{"formula": "bare (010) surface of NiSi (space group Pnma, b < a and b < c)", "case": "surface Ni atom (bonded to 4 Si, and to Cl of the adsorbate; 0.2 Å above the adsorbate-free surface's top heavy atom) beside intact adsorbed TaCl5, coverage 0.89 per nm²", "xc": "r²SCAN+rVV10", "remark": "the thin slab distorts; the surface is metastable, as it has a lower form; at best metastable, as a reacted form is lower", "shortest Ni-Si bond distance [angstrom]": 2.26, "Ni-Si bond length (max) [angstrom]": 2.35, "surface–adsorbate Ni–Cl bond length [angstrom]": 2.31}